First-principles data

hydroxylated wurtzite ZnO(0001) surface with a bridging OH density of 5.6 nm⁻², reaction O-H* + O-InMe2* → (O)2InMe* + CH4 (later ligand exchange; following O-H* + InMe3 → O-InMe2* + CH4; the grafted In is bonded to one O and one OH of the surface), 1.08 nm² cell
functional: transition-state theory on rev-vdW-DF2//r²SCAN+rVV10
remark: r2SCAN+rVV10 missed its lab check on barriers; may be largely strain; the polar slab has an unscreened field
log10 of the rate constant in s⁻¹ from an intermediate at 100 °C: 1.4
log10 of the rate constant in s⁻¹ from an intermediate at 200 °C: 3.8
log10 of the rate constant in s⁻¹ from an intermediate at 300 °C: 5.4
log10 of the rate constant in s⁻¹ from an intermediate at 400 °C: 6.5

InGaZnO4 (R3m) with Nb on 6.25% of the In sites (7.7×10²⁰ cm⁻³), crystal with Ga and Zn in separate layers, periodic array of neutral dopants, at the undoped r2SCAN lattice, site symmetry 3m, no spin-orbit coupling
functional: LAK on r²SCAN geometries
remark: the same calculation in HSE06 missed its lab check; another form is close in energy, and other methods may prefer it
calculated ΔEg on doping (host-like band edges): 0.012 eV

aluminum nitride, Li_Al-Ti_Al associate, charge -2, spin 1/2, about Cs symmetry, nucleus: Al with 4 N at 1.85 to 1.90 Å, 3.21 Å from the atom with the most spin, mean of 2 alike
functional: r²SCAN on HSE06 geometries
e²qQ/h of ²⁷Al: -2.87 MHz
Voronoi spin population of the atom: 0.005 electrons

gas-phase formation of Ti(C2H5)2F2 and Zn(C2H5)F from Ti(C2H5)F3 and Zn(C2H5)2 via ligand exchange
functional: ωB97M-V//ωB97X-D3(BJ)
remark: not checked against measurements
molar reaction enthalpy ΔrH at T = 298 K: 89.3 kJ mol⁻¹
free enthalpy of reaction ΔrG at 100 °C and 1 bar: 90.5 kJ mol⁻¹
free enthalpy of reaction ΔrG at 200 °C and 1 bar: 90.6 kJ mol⁻¹
free enthalpy of reaction ΔrG at 300 °C and 1 bar: 90.6 kJ mol⁻¹
free enthalpy of reaction ΔrG at 400 °C and 1 bar: 90.6 kJ mol⁻¹